Simulation summary

vdW-DF2 gives NbCl5 adsorbed on bare Ir(111) (coverage 0.98 per nm², intact) a shortest Nb(adsorbate)-Ir(surface) bond length of 2.49 angstrom.